Crystal; Symmetry; System; Functional; Specific surface energy [J/m²]
(110) tetragonal ScYN₂ surface; #123; 9.5 Å film; DFT (PBE); 0.90